DFT results

Q: What does r2SCAN+rVV10 give for 5-atom In cluster on the Ir(111) surface (most stable cluster geometry obtained, surface reaction not included) (remark: this method missed its lab check; a larger cell may hold a lower, longer shape)?
A: The energy required to detach a single atom from the cluster onto the bare surface as an isolated adatom is 0.12 eV.

Q: What does RPBE on r2SCAN geometries give for Bi on Ti's site in amorphous Ti42Si8N50 (mean over sites) (remark: not checked against measurements; a learned potential made the glass)?
A: The E_f of the substitutional defect relative to bulk Bi and bulk Ti is 4.88 eV.